{"formula": "free-electron attachment to vapor-phase CH2FCHF releasing one fluorine atom and leaving CH2FCH⁻ as a loosely bound adduct of its fragments", "case": "parent molecule: 1,2-difluoroethyl radical", "xc": "PBE0-D3(BJ)//ωB97X-D3(BJ)", "remark": "not checked against measurements", "thermochemical threshold energy at 0 K [eV]": 3.26}